{"compound": "monolayer GeS in the SnS structure", "system": "at +4% biaxial strain, relaxed from a polar start", "method": "HSE06 on r2SCAN+rVV10 geometries", "remark": "not checked against measurements", "in-plane P_2D [pC/m]": 521, "metal-ion effective charge averaged over its polar off-centering [e]": 3.6}
{"compound": "the gas-phase dissociation TiH3Cl⁺ (rearranged) → TiH2Cl⁺ (rearranged) + H", "method": "ωB97M-V//ωB97X-D3(BJ)", "remark": "not checked against measurements; unsure, as CCSD(T) disagrees", "dissociation energy (T = 0 K) [eV]": 1.90}
{"compound": "reaction Co(EtCp)* → Co(cyclo[C(CHCH3)CHCHCHCH])* + H* on Al/Co-terminated CoAl(110)", "method": "harmonic transition-state theory on RPBE//rev-vdW-DF2", "remark": "the program warned about an electronic state", "log10 of the forward rate constant in s⁻¹ at 200 °C": 5.0, "log10 of the forward rate constant in s⁻¹ at 300 °C": 6.3, "log10 of the forward rate constant in s⁻¹ at 400 °C": 7.3, "log10(k_rev/s⁻¹) at 300 °C, per site at unit coverages": 8.5}
{"compound": "the reaction Al(CH3)2* + Ti(CH3)Cl3* → Al(CH3)2Cl* + Ti(CH3)Cl2* on Al-terminated γ-TiAl(110)", "method": "rev-vdW-DF2", "remark": "this method missed its lab check; only an estimate, as no saddle converged", "E_a relative to separately adsorbed reactants [eV]": 0.42}
{"compound": "gaseous MnH(CO)3", "system": "name: tricarbonylhydridomanganese", "method": "B2GP-PLYP-D3(BJ)//ωB97X-D3(BJ)", "remark": "not checked against measurements; a ground state's spin is unsure; spin-contaminated", "IP_vert [eV]": 7.55, "adiabatic ionisation energy [eV]": 7.03, "vertical electron affinity (VEA) [eV]": 0.71, "adiabatic electron affinity (AEA) [eV]": 1.29}
{"compound": "amorphous multicomponent oxide with In, Ga and Zn cations in a mole ratio of 1:1:2", "system": "Zn atom (bonded to 4 O; to 5 O without the defect; 2.32 Å from the defect) at an O vacancy (charge +2; the missing O was bonded to 1 In and 3 Zn; nearest metals In at 2.1 Å, Zn at 2.3 Å, Zn at 2.5 Å, Zn at 2.8 Å and Ga at 3.4 Å)", "method": "DFT (r2SCAN)", "remark": "not checked against measurements; a learned potential made the glass; without the cell's charged background, about 0.2 eV higher per unit of positive charge; with the core hole its sign may differ", "Zn 1s BE shift (initial state only) vs. mean Zn BE of the defect-free film [eV]": 0.57, "defect-induced initial-state shift in the Zn 1s binding energy of the same atom [eV]": 0.50}
{"compound": "the aqueous reaction H2O2 + SiH(SiH3)3 → H2O + Si(OH)(SiH3)3", "system": "undissociated molecules at 1 mol/L in pure water, no explicit solvent", "method": "ωB97M-V/C-PCM//B3LYP-D4", "remark": "checked against only a few measurements", "ΔG at 25 °C [kJ mol⁻¹]": -389.2}
{"compound": "amorphous multicomponent oxide with In, Ga and Zn cations in a mole ratio of 2:1:3", "system": "Zn atom (with a share of the trapped electrons; neighbours O at 1.93, 2.03 and 2.17 Å; nearest metal Zn at 2.41 Å; 2.7 Å from the defect) at interstitial H (charge -1; as a hydroxyl; nearest metals Zn at 2.3 Å, Zn at 2.4 Å, Zn at 2.5 Å, In at 2.5 Å and Zn at 2.7 Å)", "method": "HSE06 ΔSCF on r2SCAN geometries", "remark": "not checked against measurements; a learned potential made the glass; it may ionize in a larger cell; metals trap two of the electrons, and in HSE06 such forms are almost never as stable as charge +1; includes a lasting rearrangement of the glass; without the cell's charged background, about 0.2 eV higher per unit of positive charge", "Zn 2p XPS binding energy shift vs. the mean over Zn atoms in the defect-free film [eV]": -0.26}